Computed values

Compound	Space group	System	Method	Result
TlSbTeO6	P312	-	EV93	effective mass of electrons 0.42 m₀
Cu1 La4 Pt3	No. 25	point defect Al_{Pt} (site 3 of 3), on 1 of 12 sublattice sites	r2SCAN meta-GGA	energy of substitution 2.01 eV